When Ti2Fe3Al (space group P4/mmm) is calculated with MS2, the electronic DOS in a window of about ±0.2 eV centered on the Fermi energy is 0.538 states/eV per atom.
We ran DFT-HSE06 on Ti2MoGe2Si4 (space group C222, orthorhombic) (biaxially strained by +1.5% in the (100) plane) and found that its electronic DOS in a window of about ±0.2 eV centered on the Fermi energy is 0.227 states/eV per atom.
We ran DFT-r2SCAN on Ba2CuO2F2 (space group I4/mmm) (at 4 GPa) and found that its electronic DOS in a window of about ±0.2 eV centered on the Fermi energy is 0.103 states/eV per atom.
When CaAg2Si2 (space group I4/mmm) (+1.2% biaxial strain in the (100) plane) is calculated with DFT-r2SCAN, the electronic DOS in a window of about ±0.2 eV centered on the Fermi energy is 0.275 states/eV per atom, the elastic strain energy is 2.957 meV/atom and the ⟨σ∥⟩ (tension positive) is 1.973 GPa.
When RuFeP2 (space group P2_1/m, monoclinic) (under biaxial strain of +1% in the (001) plane, other dimensions fixed) is calculated with DFT-PBEsol, the electronic DOS in a window of about ±0.2 eV centered on the Fermi energy is 0.473 states/eV per atom, the DOS spin polarization near EF is -31.79 %, the highest spin moment of any atom is 0.333 Bohr magnetons and the ⟨σ∥⟩ (tension positive) is 5.051 GPa.
When Sc3VRu4 (space group R-3m, rhombohedral) is calculated with DFT-r2SCAN, the electronic DOS in a window of about ±0.2 eV centered on the Fermi energy is 0.527 states/eV per atom.
When YHfFe2CGe2 (space group Cm, monoclinic) (2.5 GPa) is calculated with SG4, the electronic DOS in a window of about ±0.2 eV centered on the Fermi energy is 0.503 states/eV per atom.
We ran DFT-r2SCAN on Sn2Zn3Se2Te3 (space group C2/m, monoclinic) and found that its electronic DOS in a window of about ±0.2 eV centered on the Fermi energy is 0.144 states/eV per atom.